DFT results

DD-RSH-CAM with spin-orbit coupling predicts that ordered CaSnAs₁.₅P₀.₅ [C2] has a computed DD-RSH-CAM minimum direct gap minus fundamental gap of 0.00 eV. r2SCAN, quasi-harmonic to first order gives ZrPtSi [Pnma] a mean linear thermal expansion coefficient at room temperature from r2SCAN of 8.1 ×10⁻⁶ K⁻¹, an average linear thermal expansion coefficient from 300 to 1000 K calculated with r2SCAN of 8.7 ×10⁻⁶ K⁻¹, a Grüneisen γ (300 K, r²SCAN) of 2.04 and an αV BT (300 K, r²SCAN) of 4.70 MPa/K. DFT (r2SCAN) predicts that interstitial Ni in TaNb4C4 [I4/m] has an interstitial nickel binding energy of -1.53 eV, a volume occupied by a single inserted Ni atom of 10.5 Å3 and a change in total magnetic moment of the cell on adding one Ni atom of 0.00 Bohr magnetons. DFT (r2SCAN) predicts that the TlAg₂GaTe₄(100) surface [I-4] (remark: on (100), next to Ga and Te) has a r2SCAN H₂(g) dissociative chemisorption barrier of 1.265 eV, a dissociative chemisorption energy of H₂ with fragments on neighbouring sites at the r²SCAN level of 0.51 eV and a H₂ dissociation TS energy (r2SCAN) of 1.26 eV. DFT (r2SCAN) predicts that the (210) surface of LaAu [Pnma] has a workfunction of 2.9 eV. DFT (r2SCAN) predicts that gallium monoxide [Imm2] has a cell volume per atom of 15 Å³/atom. hybrid DFT (HSE06) gives alpha-beryllium sulphate a computed direct gap Eg^dir of 9.56 eV. hybrid DFT (HSE06) gives MgHg2Te3 [Cc] a computed direct gap Eg^dir of 1.05 eV and a computed fundamental gap including spin–orbit effects of 0.76 eV. hybrid DFT (HSE06) predicts that Bi3AsTe6 [Cm] has a computed direct gap Eg^dir of 0.78 eV. r2SCAN+rVV10 predicts that NiSn₁₅Te₁₆ [R3m] (remark: the magnetic order is undecided) has a largest atomic magnetic moment of 1.24 Bohr magnetons, a Js of 0.00 T, an absolute DOS spin polarization at EF of 0.00 % and a lowest energy among non-FM spin configurations, referenced to FM of -2 meV per magnetic atom. r2SCAN+rVV10 predicts that the (0001) surface of Ni2SbTe2 [P63/mmc] (no spin) has a workfunction of 4.9 eV. r2SCAN, for its lowest face predicts that Y₂SiTe [R-3m] has a surface energy of 0.68 J/m^2 and a work function of 3.94 eV.